First-principles data

C₃S₂Ti₆ [#12]
functional: HSEsol
density of states within about 0.4 eV of the Fermi energy: 0.353 states/eV per atom